Crystal	Space group	System	Theory	Remark	Result
GaInZnTeSe3	No. 1	evaluated at temperature T = 600 K	r²SCAN+rVV10	-	phononic part of the thermal conductivity for heat flow along the crystallographic a axis 2.3 W m-1 K-1; b-direction phonon thermal conductivity kph 2.4 W m-1 K-1; lattice thermal conductivity κl in the c direction 3.0 W m-1 K-1
chalcopyrite copper gallium diselenide	-	-	r²SCAN+SOC	The undoped crystal's own electrons and holes change the coefficient by 10 μV/K or more up to 10¹⁸ per cm³ at 600 K and up to 10¹⁹ at 900 K, and the second set's often at heavier doping and lower temperature too. Those values, of which some even have their sign reversed, hang on the gap, and on giving electrons and holes the same relaxation time. r2SCAN usually makes a gap too narrow. HSE06 gives these bands a gap of 1.30 eV	Seebeck coefficient along a at zero doping and T = 300 K -731 μV/K; Seebeck coefficient along a at zero doping and T = 600 K -355 μV/K; Seebeck coefficient along a at zero doping and T = 900 K -228 μV/K; undoped c-axis Seebeck coefficient at room temperature -627 μV/K; undoped c-axis Seebeck coefficient at 600 K -342 μV/K; undoped c-axis Seebeck coefficient at 900 K -222 μV/K